Q: What does ωB97X-D3(BJ) give for gaseous Sn(OH)(Me-amd) (name: (N,N'-dimethylacetamidinato)(hydroxo)tin)?
A: The tin–oxygen distance is 1.992 Å, the Sn–N distance (center to ligand) is 2.242 Å, the N–Sn–N angle is 59 ° and the angle between the Sn–N and Sn–O bonds is 96 °.

Task: estimate the B3LYP-D4/C-PCM result for the first intermediate in the aqueous cleavage of the Sn-O bond of Sn(OH)3-OGa(OH)2(H2O) (a cluster model of an oxide of In, Ga, Zn or Sn, such as IGZO or ITO) by HCl (3 further explicit waters, etchant at 1 mol/L, its parts already together, a path on which the metal first binds the new group; at this point: with the bond whole and a new group other than water on the metal).
Answer: r(Sn–O_leaving) 2.015 Å, length of the new Sn-Cl bond 2.453 Å and bond angle between the newly attached and departing groups 91 °

Task: estimate the B3LYP-D4/C-PCM result for the second intermediate in the aqueous cleavage of the Sn-O bond of Sn(OH)3-OIn(OH)2(H2O) (a cluster model of an oxide of In, Ga, Zn or Sn, such as IGZO or ITO) by H3PO4 (3 further explicit waters, etchant at 1 mol/L, a path on which the metal first binds the new group; at this point: with the bond whole and a new group other than water on the metal).
Answer: r(Sn–O_leaving) 2.135 Å

Task: estimate the B3LYP-D4/C-PCM result for the second transition state in the aqueous cleavage of the Sn-O bond of Sn(OH)3-OGa(OH)2(H2O) (a cluster model of an oxide of In, Ga, Zn or Sn, such as IGZO or ITO) by H3PO4 (3 further explicit waters, etchant at 1 mol/L, a path on which the metal first binds the new group; at this point: 2 H transfers).
Answer: r(Sn–O_leaving) 2.112 Å and magnitude of the unstable-mode frequency 683 cm^-1